Calculated properties

## monoclinic HfO2 in P21/c, complex formed by N replacing O and Ca replacing Hf, most stable geometry for each charge state
HSE06 results
remark: the supercell may bias an open shell's anisotropy; not checked against measurements
lowest eigenvalue of the elastic dipole tensor in charge state 0 (positive for lattice expansion): 0.2 eV
P2 (q = 0), elastic dipole tensor eigenvalue with P1 ≤ P2 ≤ P3 (positive for expansion): 11.3 eV
elastic dipole tensor, max. principal value (q = 0, > 0 for expansion): 19.1 eV

## acid dissociation [Pt(NH3)3(H2O)]²⁺ ⇌ [Pt(NH3)3(OH)]⁺ + H⁺ in water
r²SCAN-D4/SMD//B3LYP-D4 with 12 explicit outer waters results
remark: the same calculation in ωB97M-V/SMD missed its lab check; the method's mean absolute error on like measurements is 2.6 log units
pKa value at 25 °C: 0.6

## amorphous mixed oxide of indium, gallium and zinc in the atomic proportions 4:2:3, O atom (bonded to 2 In and 1 Ga; 3.15 Å from the defect) at interstitial H (charge -1; as a hydroxyl; nearest metals Zn at 2.4 Å, In at 2.7 Å, In at 2.8 Å, In at 2.8 Å and Ga at 3.4 Å)
r2SCAN results
remark: not checked against measurements; a learned potential made the glass; it may ionize in a larger cell; metals trap two of the electrons, and in HSE06 such forms are almost never as stable as charge +1; includes a lasting rearrangement of the glass; without the cell's charged background, about 0.2 eV higher per unit of positive charge; with the core hole its sign may differ
initial-state O 1s core-level shift (CLS) from the mean O binding energy in the defect-free film: 0.14 eV
initial-state chemical shift of the O 1s XPS binding energy from the same atom's defect-free value: 0.09 eV

## GaInO4Zn in P2/m, complex formed by a Zn antisite on the Ga site and N replacing O, cations ordered, O site, first shell of 2 Ga + 2 Zn with mean distance 1.99 Å, m_tot = 2 μB at q = +2 and 1 μB at q = +1, metastable (not lowest-energy) state at q = +2
r²SCAN + one-dimensional multiphonon theory with HSE06 coupling results
remark: one charge is never the lowest (negative U); from an extrapolated curve; other routes probably dominate; such values missed their lab check badly, and real capture can be far faster
electron capture cross section by direct multiphonon emission at 300 K for the defect in charge state +2: 4e-15 cm²

## structurally distorted (100)-oriented cubic TaN with a bare surface, C atom (bonded to 3 H and C; one of 2 alike) of intact adsorbed acetone, adsorbed at a surface density of 0.65 × 10¹⁴ per cm²
PBEsol ΔSCF on r²SCAN+rVV10 geometries results
remark: its lab check passed, but had no case like this; the thin slab distorts; the surface is metastable, as it has a lower form; the slab is probably too thin, so it may be 0.4 eV off
C 1s BE (vs. EF, one-point calibration to experiment): 284.65 eV

## excess chlorine atom in a-Ta75Si25, in one cell, at the highest saddle of the easiest endless path, with nearby atoms Ta 2.33, Ta 2.34, Ta 2.40, Ta 2.41, Ta 2.95 Å away
r2SCAN results
remark: a learned potential made the glass; no mode is imaginary here, as the unstable one also moves the host
lowest of the three normal-mode frequencies of chlorine in a rigid host: 224 cm^-1
frozen-host Cl vibrational frequency ν2 (second of three in ascending order): 337 cm^-1
vibration frequency of the stiffest of the three chlorine modes in a static host: 432 cm^-1

## SiH2Cl adsorbed on Si-terminated IrSi(011) (b < a < c) precovered with 19.1 Ir nm⁻², slab area 1.57 × 10⁻¹⁴ cm² per cell
RPBE//rev-vdW-DF2 results
remark: the same calculation in rev-vdW-DF2 missed its lab check on clean surfaces; an adsorbed state may be short-lived
E_form (ref. SiH4(g), HCl(g), H2(g)): -1.75 eV
ΔE_ads relative to the clean surface (positive = weaker adsorption): -0.10 eV

## bixbyite In2O3, complex formed by F replacing O and C replacing O, charge 0, spin 1/2, about C1 symmetry, nucleus: In with 5 O at 2.15 to 2.33 Å and 1 C at 2.21 Å, 2.21 Å from the atom with the most spin
DD-PBE0 on HSE06 geometries results
remark: this charge is never the stable one
CQ(¹¹⁵In): -164 MHz
spin-up minus spin-down electron count in the atom's Voronoi cell: 0.014 electrons

## Ti in P63/mmc, substitutional Pt on the Ti site at the maximum of the generalized stacking fault energy (GSFE) curve for 1/3[-12-10] slip on the (10-10) plane
RPBE on r²SCAN geometries results
remark: not checked against measurements
E_seg at the site nearest the fault plane, negative for binding: -0.088 eV
ΔE_seg (most favorable site near the fault, negative = segregation favored): -0.346 eV

## hydroxylated α-cristobalite SiO2(101) (single silanols, 4.9 OH/nm²), band of the Si-O stretch of O bonded to Si and Zr (one mode per cell) at the reacting site before the step Zr-O-H* + HfCl4 → Zr-O-HfCl3* + HCl (earlier: ZrCl4 binds at O-H and loses Cl as HCl, then H2O replaces the grafted group's Cl with OH, releasing HCl (three times)), computational cell 1.6 nm² in area
PBEsol results
bond length averaged over the stretching bonds: 1.621 angstrom

## β-CSi, complex formed by N replacing C and B replacing C, 3C polytype, charge +1, spin 1/2, about Cs symmetry, nucleus: Si with 3 C at 1.87 to 1.90 Å and 1 B at 1.98 Å, 1.98 Å from the atom with the most spin, mean of 2 alike
DD-PBE0 on HSE06 geometries results
spin-up minus spin-down electron count in the atom's Voronoi cell: 0.073 electrons

## amorphous Ta2O5 surface at a coverage of 4.7 OH per nm², surface O atom (bonded to H and Ta, and to Al of the adsorbate; 1.0 Å below the adsorbate-free surface's top heavy atom) beside the adsorbed product of the step O-H* + AlMe2(OiPr) → O-AlMe(OiPr)* + CH4, adsorbed at a surface density of 0.79 × 10¹⁴ per cm²
PBEsol ΔSCF on r²SCAN+rVV10 geometries results
remark: its lab check passed, but had no case like this; one small patch, and a learned potential made the glass; the surface is metastable, as it has a lower form; the product may have lower forms
O 1s core-level binding energy (CLBE, from the surface's pre-adsorption vacuum level, aligned to one measured peak): 536.94 eV
O 1s chemical shift referenced to the substrate's own O 1s line: 1.59 eV

## AlCV2 in P63/mmc, Cl bound to the Al vacancy, Cl in 3-fold V coordination
r2SCAN results
remark: rough, from a coarse k-mesh
relaxation volume ΔV_rel: 6.1 Å3

## CH2NH adsorbate on NiAl(100), Al-terminated
rev-vdW-DF2 results
shortest C-Al distance (adsorbate C, surface Al): 2.08 angstrom
shortest N-Al distance (adsorbate N, surface Al): 1.96 angstrom
maximum C-H bond length within the adsorbate: 1.11 angstrom
intra-adsorbate C–N bond length: 1.52 angstrom
intra-adsorbate N–H bond length: 1.03 angstrom

## hydroxylated β-Ga2O3(010), with 5.8 terminal OH and 5.8 bridging OH per nm², reaction O-H* + WF6 → O-WF5* + HF (first ligand exchange), 1.37 nm² cell
r²SCAN+rVV10 results
ZPE correction to the transition state energy, referenced to the separated reactants: -0.06 eV
change in zero-point energy from the separated reactants to the separated products: -0.07 eV

## β-Si3N4(0001) surface with 6.0 NH2 and 6.0 NH groups per nm², surface N atom (bonded to H and Si, and to N of the adsorbate; level with the adsorbate-free surface's top heavy atom) beside reacted atomic N (turned into NH (with H from the slab, on N)), adsorbed at a surface density of 0.67 × 10¹⁴ per cm²
r²SCAN+rVV10 results
remark: other products may be lower
N–H bond length: 1.02 angstrom
N–Si bond length: 1.76 angstrom
bond length from surface N to adsorbate N: 1.35 angstrom

## MoSi2 in I4/mmm, self-supporting film (orientation (110), thickness 2.94 nm), 13 atomic planes, ordered array of 5.6 H adatoms per nm² on the upper surface, at 300 K, current flow in the [1-1-1] direction
RPBE on rescaled r²SCAN geometries results
remark: not checked against measurements
conductance per unit width in the ballistic limit: 8.11 G₀/nm
ballistic conductance per unit cross-sectional area: 0.212 ×10¹⁵ S/m²
ballistic conductance per unit area relative to bulk: 1.46
σ/σ_bulk (same constant τ): 1.00
fraction of the adsorbate-free film's ballistic conductance along the same lattice direction: 0.953

## amorphous In-Ga-Zn oxide (In:Ga:Zn = 5:1:3), metal atom (of those within 4 Å) whose 1s level changes most at an O vacancy (charge +2)
r2SCAN results
remark: such values missed their lab check, which had only other elements; a learned potential made the glass; some sites aren't minima in HSE06; some sites include a lasting rearrangement of the glass
13-site mean of the magnitude of C_Q = eQV_zz/h for In-115 where the atom in question is In: 267 MHz
magnitude of the ¹¹⁵In NQCC C_Q, lowest of 13 In-occupied sites: 124 MHz
largest ¹¹⁵In NMR quadrupolar coupling magnitude C_Q among 13 sites where the atom in question is indium: 371 MHz
1σ spread in the magnitude of C_Q(¹¹⁵In) across 13 In sites: 69 MHz

## an extra Rh atom in amorphous La2O3, charge 0, mean over cells
r2SCAN results
remark: a learned potential made the glass
Bader charge of Rh at the highest-energy point of the migration path: 0.01 e
total magnetic moment at the transition state of migration: 1 Bohr magnetons
nearest-neighbor distance of Rh at the transition state of migration: 2.06 angstrom
strain energy of the amorphous host at the migration saddle point: 0.67 eV

## bare Cu2O (111) substrate, B atom (in B2H6; bonded to 3 H, and to O of the surface) of reacted B2H6 (rearranged), adsorbed at a surface density of 0.81 × 10¹⁴ per cm²
PBEsol ΔSCF on r²SCAN+rVV10 geometries results
remark: not checked against measurements; another termination may be more stable; the surface is metastable, as it has a lower form; includes a rearrangement of the slab; other products may be lower; less sure, as electrons probably drifted into a level that the hole pulls down
ΔEB(B 1s) relative to B coordinated by 4 H and one B in B2H6 gas: -1.81 eV

## amorphous Zr2Al2O7, reaction Al-O + HCl → Al-Cl + H-O of one molecule with one Al-O bond, at one 1.85 Å bond picked for a low transition state, with the attacked Al bonded to 5 O, and the leaving O to 1 Al and 3 Zr at angles of 91°, 101° and 110° to the bond
r²SCAN+rVV10 results
remark: this method missed its lab check on reaction energies; a learned potential made the glass; other bonds change too; the search is unsure in glasses with a metal; the molecule falls apart with no barrier; the attacked bond doesn't fully break
Gibbs energy of reaction ΔrG (25 °C, all partial pressures 1 bar): 0.95 eV
Gibbs energy of reaction ΔrG (400 °C, all partial pressures 1 bar): 1.55 eV
Gibbs energy of reaction ΔrG (900 °C, all partial pressures 1 bar): 2.33 eV

## tetragonal (P42/nmc) HfO2:Eu with Eu at a cation-site fraction of 12.5% and compensating V_O at an O-site fraction of 3.12%, zero stress, one Hf28Eu4O62 special quasirandom structure (SQS)
LDA results
remark: the same calculation in r2SCAN+rVV10 missed its lab check; the tetragonal cell is distorted, and is tetragonal only on average
energy relative to the polar o-phase (Pca2_1): -28.0 meV per formula unit

## a free-standing (011) film of 8 cation layers cut from polar orthorhombic (Pca21) Hf0.5Zr0.5O2, polar axis c, Hf and Zr in alternate planes, with 3 H2O taken up on each face and 1 × (H⁺ taken off on the positive face and H⁺ added on the negative face) per 37 Å² cell
r²SCAN on r²SCAN+rVV10 geometries results
remark: not checked against measurements; the bare film is only metastable
total adsorption energy E_ads of H2O per cell, referenced to the clean film (negative = exothermic): -9.114 eV

## a-HfO2-coated a-In3GaZn2O8, Ga atom (bonded to 4 O at 1.85 to 1.87 Å; 3.8 Å from the defect's centre; 3.6 Å into the amorphous In3GaZn2O8 from the interface) at an O vacancy with added 2 H (charge +2; 1.3 Å into the amorphous In3GaZn2O8 from the interface) in a stack
HSE06 results
remark: one small model of the interface
IAO atomic charge of gallium in the electronic ground state: 1.05 e

## AlP:O (F-43m, [O] = 1.5×10²¹ cm⁻³, 6.25% of the P sublattice), periodic impurity array (q = 0), undoped r2SCAN latt. params., site sym. 3m, w/o SOC
TASK on r²SCAN geometries results
remark: not checked against measurements
shift ΔE of the lowest CBM-derived majority-spin level upon doping: -1.220 eV
fraction of the majority-spin conduction-band-edge spectral weight in the lowest of its split levels: 10 %
ΔE on doping (2nd-lowest sublevel of the split CB edge, majority spin): 0.000 eV
spectral weight of the second-lowest component of the split conduction band edge, spin majority: 65 %
doping-induced energy shift of the 3rd-lowest sublevel of the split conduction band edge, majority spin: 0.447 eV
SW of the third-lowest conduction-band-edge sublevel, majority spin: 19 %

## isolated Si adatom on an unsupported MoSi2N4 monolayer
dielectric-dependent range-separated hybrid r²SCAN results
stable defect charge q (EF = midgap): 0.00 e
most positive thermodynamically stable charge: 1 e
most negative stable charge state: -1 e

## rutile SnO2 in P42/mnm, Pd on Sn's site, in its lowest form at each charge
HSE06 results
remark: not checked against measurements
relaxation volume in charge state 0: -4.8 Å3
slope of the defect formation energy versus biaxial strain in the (001) plane (tensile positive) for charge state 0: 78 meV/%
slope of defect formation energy vs. axial tensile strain, uniaxial stress in the [100] direction, q = 0: 16 meV/%

## clean InAs(110) surface, reaction N (adatom) + As (top layer) → N (top layer) + As (adatom) (incorporation of an adatom), slab model with a 1.57 nm² lateral cell
RPBE//r²SCAN+rVV10 results
remark: not checked against measurements; includes a rearrangement of the surface
reaction energy for incorporation (negative = exothermic): -0.12 eV

## α-Al2O3 in R-3c, Be on Al's site, charge -1, C3 symmetry
HSE06 at r²SCAN's lattice results
interatomic distance d_Be–O from the defect Be, averaged over 3 adjacent O atoms: 1.623 angstrom

## AlMo3 in Pm-3n, freestanding [100]-oriented nanowire, 0.97 nm in diameter,, 24 atoms per unit cell, composition Al6Mo18
r2SCAN results
remark: magnetic here, unlike the bulk, perhaps spuriously; functionals differ widely on its moments
maximum magnetic moment per atomic site: 0.63 Bohr magnetons
minimum local magnetic moment (negative if antiparallel to the largest): -0.12 Bohr magnetons
summed site magnetic moments Σm_i per 24-atom cell: 2.30 Bohr magnetons

## the aqueous cleavage of the Si-Si bond of SiH(OSiH3)2-SiH3 (a cluster model of silicon's native oxide) by water (helped by NH3), 3 further explicit waters, etchant at 1 mol/L, an alternative to the lowest path found, associative path
LC-ωPBE-D3(BJ)/SMD//B3LYP-D4 results
remark: this method missed its lab check
Gibbs free energy of activation ΔG‡ at 25 °C for the greatest climb from the reactants or any previously reached minimum: 63.6 kJ mol⁻¹

## diffusion of the interstitial H along the coincidence interface of RuAl(110) with Ti-terminated TiN(111), 13:21 lattice match, 11.3° rotation, strains of 1.7% and -1.2% in TiN
RPBE results
remark: the same calculation in r2SCAN missed its lab check; an idealized interface
barrier height for diffusive migration along [001]: 0.64 eV
barrier height for diffusive migration along [1-10]: 0.64 eV
migration barrier along the easiest direction, referenced to bulk: 0.44 eV
migration barrier in the easiest direction minus the bulk's, plus the segregation energy: -0.16 eV